DFT results

| formula | system | theory | remark | kinetic energy of the departing fragment along the surface normal at t = 231.67 fs [eV] | kinetic energy of the departing fragment along the surface normal at t = 292.24 fs [eV] | kinetic energy of the departing fragment along the surface normal at t = 370.09 fs [eV] |
|---|---|---|---|---|---|---|
| fluorinated monoclinic HfO2(-111), with 18.3 F per nm², then modified (O replaced by 2 F: 2.3 per nm²) | recoil ejection of HfF2 from the surface, HfF2 given 10.04 eV along the outward surface normal as one unit, bound by 5 Hf-F bonds, Hf 1.52 Å beneath the top atom, 1.31 nm² cell, T = 0 K, one MD run, leaving fragment counted as the kicked atoms and any ligands that stayed on them, without those that detached | r2SCAN molecular dynamics | may be off, as the trajectory didn't conserve energy well | 0.97 | 0.67 | 0.63 |